Calculated properties

r2SCAN ΔSCF on r2SCAN+rVV10 geometries predicts that a surface F atom (bonded to Hf; accepting an H bond from O; 1.5 Å below the adsorbate-free surface's top heavy atom) beside intact adsorbed acetic acid on amorphous HfO2 with a surface fluorine density of 6.7 nm⁻² (surface coverage 0.84 nm⁻²) (remark: its lab check passed, but had no case like this; one small patch, and a learned potential made the glass; the surface is metastable, as it has a lower form; at best metastable, as a reacted form is lower; a bond of the surface opens) has a core-level F 1s binding energy (from the vacuum level of the adsorbate-free surface, calibrated to one measured line) of 690.95 eV. HSE06 on r2SCAN+rVV10 geometries predicts that rs-AlN with 8.33 cation% Zn and 8.33 cation% Ge (fully relaxed Al40Zn4Ge4N48 supercell, one special quasi-random structure) (remark: this method missed its lab check) has a calculated band gap (counting any defect levels) of 4.0 eV. ωB97X-D3(BJ) gives the transition state of the gas-phase protolysis IrCl3 + H2O2 → Ir(OOH)Cl2 + HCl (triplet path) a H-Cl distance (forming bond) of 1.41 Å and a H-Cl Mayer bond order (forming bond) of 0.72. a mean-field microkinetic model on RPBE//rev-vdW-DF2 (worse than guessing on published processes) gives thermal ALD of Al3Ta on Al-terminated Al3Ta(110) from Ta(CH3O)5, then AlCl3, then H2 (doses: 10 Pa for 2 s then 100 Pa for 10 s then 100 Pa for 10 s, with 5 s purges) (remark: this model missed its lab check; the model has no sink for the precursor's carbon, so any that stays limits growth; saturation is unsure, as dense layers rebuild the surface; no growth of Al3Ta, with solid Ta2O5 favoured; that may be false, as this functional puts deposition too far uphill) a net Al growth per cycle (400 °C) of -0.31 atoms/nm² and a net Ta growth per cycle (400 °C) of -0.10 atoms/nm². CCSD(T)//ωB97X-D3(BJ) predicts that gaseous GaMe2(NC4H8) (name: dimethyl(pyrrolidino)gallium) has a vertical ionization energy of 7.91 eV. r2SCAN molecular dynamics predicts that one impact of a neutral 50 eV Ar atom on structurally rearranged model of a-Si3N4 with F and NH species (normal incidence, impact line 0.33 Å from a H atom 1.0 Å below the top and 0.78 Å from a N atom 1.8 Å below the top, slab at 0 K) (remark: the slab is thin for this impact; one trajectory, not a mean; a learned potential made the glass) has a greatest depth of the Ar (below the host's highest atom, negative above it) of 4.64 Å. DFT-r2SCAN gives a Zn atom (bonded to 4 O; 3.32 Å from the defect) at an O vacancy holding one H (charge +1; as H on metal; the missing O was bonded to 1 Ga and 2 Zn; nearest metals Zn at 1.8 Å, Ga at 1.8 Å, Ga at 2.8 Å, Zn at 2.9 Å and Zn at 3.4 Å) in amorphous mixed oxide of indium, gallium and zinc in the atomic proportions 1:3:6 (remark: such values missed their lab check; a learned potential made the glass) a quadrupole coupling C_Q of ⁶⁷Zn of 18.0 MHz and a field-gradient asymmetry η of 0.30. DFT-r2SCAN gives an O atom (bonded to 2 In, 1 Ga and 1 Zn; 2.95 Å from the defect) at an O vacancy holding two H (charge +2; as one H on metal and a hydroxyl; the missing O was bonded to 1 In, 1 Ga and 1 Zn; nearest metals Zn at 1.9 Å, Ga at 2.1 Å, In at 2.9 Å, Ga at 3.3 Å and Ga at 3.3 Å) in amorphous mixed oxide of indium, gallium and zinc in the atomic proportions 1:2:1 (remark: such values missed their lab check; a learned potential made the glass) a quadrupole coupling C_Q of ¹⁷O of 4.35 MHz and a field-gradient asymmetry η of 0.31. r2SCAN+rVV10 predicts that the etch step (*O)3SiF + CF2(g) → (*O)2SiF-CF2-*O (CF2 inserting into the Si-O back bond) on amorphous SiO2 with 4.1 F per nm² (at a site with one Si that starts bonded to F at 1.56, O at 1.61, O at 1.62 and O at 1.64 Å, whose 1.62 Å bond breaks, 1.45 nm² cell) (remark: one edge is a state of the slab's back; one patch of a glass that a learned potential made; one site of one small amorphous model; the surface is metastable, as it has a lower form) has a highest occupied level of the slab (before the step, relative to vacuum) of -8.84 eV and a lowest unoccupied level of the slab (before the step, relative to vacuum) of -2.35 eV. harmonic transition-state theory on RPBE//rev-vdW-DF2 gives SiH4* decomposition to SiH3* and H* on the (10-15) face of ruthenium carrying 1.8 acetylacetonate groups per square nanometer (1.69 nm² cell, acac: acetylacetonate) (remark: an adsorbed state may be short-lived; it may split as it lands) a log10 of the forward rate constant in s⁻¹ (200 °C) of 12.9, a log10 of the forward rate constant in s⁻¹ (300 °C) of 12.9 and a log10 of the forward rate constant in s⁻¹ (400 °C) of 12.9. DFT-r2SCAN predicts that N on O's site near the interface of amorphous Al2O3 on amorphous In3GaZn2O8 (2.4 Å into the amorphous In3GaZn2O8 from interface 1, at a site bonded to 2 Ga + 1 Zn, Fermi level at the VBM of amorphous In3GaZn2O8, against N2 molecules and O2 molecules) (remark: one site in one model; includes a wider rearrangement of the stack; not checked against measurements) has a formation energy (charge +4) of 0.89 eV and a formation energy (charge +2) of 2.81 eV. DFT-HSE06 gives Pt in an interstitial position in cuprite copper(I) oxide a distance from the Pt atom to its nearest neighbour, O (charge 0) of 2.02 Å. DD-PBE0 on HSE06 geometries gives the Nb-vacancy pair (Nb_Zr–Va_O) in baddeleyite (zirconium dioxide) (charge -1, spin 1, on the O site with 4 Zr at a mean 2.21 Å, about C1 symmetry, nucleus: Zr with 6 O at 2.01 to 2.32 Å, 3.3 Å from the atom with the most spin) (remark: not checked against measurements) a quadrupole coupling eQVzz/h of ⁹¹Zr of -25.9 MHz. DFT-HSE06 predicts that Mg in an interstitial position in rhombohedral bismuth(III) selenide in R-3m, rhombohedral has a distance from the Mg atom to its nearest neighbour, Se (charge +2) of 2.73 Å. r2SCAN on r2SCAN+rVV10 geometries predicts that an O atom (bonded to C; O-C 1.16 Å) of intact adsorbed dicobalt hexacarbonyl tert-butylacetylene on bare Ge(100), with buckled dimers (p(2×2)) (coverage 0.78 per nm²) (remark: partly dissociated, with a bond stretched by over 18%) has a Bader charge of O (ground state) of -1.15 e, a Bader charge of O (with the core hole, counting its charge) of -0.70 e and an adsorbate's gain of Bader electrons with the core hole (which overstates the charge transfer) of 0.36. DD-PBE0 on HSE06 geometries gives the Hf-Hf pair (Hf_Al–Hf_Al) in wurtzite aluminum nitride (charge 0, spin 1, about Cs symmetry, nucleus: Al with 4 N at 1.88 to 1.89 Å, 3.27 Å from the atom with the most spin, mean of 2 alike) (remark: the ground state is unsure) a quadrupole coupling eQVzz/h of ²⁷Al of 1.67 MHz and a net spin on the atom (in its Voronoi cell) of 0.008 electrons.